crystal, space group, case, method, remark, substitutional energy [eV]
TiAl2, Cmmm, "Cu incorporated on the Al sublattice (site 3 of 3), 1 in 24", DFT (LDA), doubtful: it includes the strain energy of another functional's geometry, 0.49
PbO2, Pnma, "Y substituting for Pb, 1 in 8", PET-MAD-S 1.6 (machine-learned potential), -, -6.06
ScCo4Al8, Immm, "Hg incorporated on the Al sublattice (next to 5 Al, 4 Co and 1 Sc), 1 in 16", DFT-r2SCAN, -, 1.47
TiFe2Ir, F-43m, "Au substituting for Ir, 1 in 8", DFT-r2SCAN, doubtful, 1.52
ordered Cd0.2Hg0.8Se0.6Te0.4, C2, "Cl incorporated on the Se sublattice (site 1 of 3), 1 in 9", PET-OMat-S (machine-learned potential), -, -0.68
LaCuHf2N4, Cmcm, "As incorporated on the N sublattice (next to 4 Hf), 1 in 16", DFT-PBEsol, doubtful: two programs disagree under PBEsol, 2.80
Zn2Mo3O8, P63mc, "vanadium incorporated on the Zn sublattice (4-fold site), 1 in 4", MS0, doubtful: it includes the strain energy of another functional's geometry, -1.73
Rh5Sn3, Cmmm, "Ga substituting for Sn (8-fold site), 1 in 12", DFT-PBEsol, -, -0.29
Li2PtH6, Fm-3m, "Ga incorporated on the Pt sublattice, 1 in 8", MACE-MPA-0 (machine-learned potential), -, 3.78
TaIrSi, Pnma, "W incorporated on the Ta sublattice, 1 in 8", r²SCAN+SOC, doubtful: it includes the strain energy of another functional's geometry, 1.55
Mg7Ga4, P-6m2, "Sn substituting for Ga (11-fold site), 1 in 12", DFT (LDA), doubtful: the cell isn't fully relaxed, 0.07
Ag2PtF6, R-3, "Zn incorporated on the Ag sublattice, 1 in 8", WC, -, -1.07
TaTe4, C2/c, "Rh substituting for Ta, 1 in 6", WC, doubtful: it includes the strain energy of another functional's geometry, 1.91
Ga2S2Te, I41md, "Fe incorporated on the Ga sublattice, 1 in 16", DFT-r2SCAN, -, 1.26
ordered WS1.5Te0.5, P3m1, "As incorporated on the S sublattice (site 2 of 6), 1 in 18", SCAN, doubtful: it includes the strain energy of another functional's geometry, 1.77
ordered Hf0.5Zr0.375Ti0.125, Pmn21, "Nb incorporated on the Zr sublattice (site 1 of 2), 1 in 12", DFT-r2SCAN, -, 0.52